Computed values

1. AlN:Te (P6₃mc) with [Te] = 6.7×10²⁰ cm⁻³ (1.39% of N sites), q = 0 dopants in a periodic supercell, undoped-host r2SCAN lattice parameters, site symmetry C_s, scalar-relativistic: TASK on r²SCAN geometries (remark: not checked against measurements) calculated mean energy of the majority-spin Te p level in the gap (above the valence band edge) 0.69 eV, calculated bottom of the majority-spin Te p level in the gap (above the valence band edge) 0.48 eV, calculated top of the majority-spin Te p level in the gap (above the valence band edge) 0.89 eV, filling of the majority-spin Te p level in the gap 100 %, share on Te of the majority-spin Te p level in the gap 40 %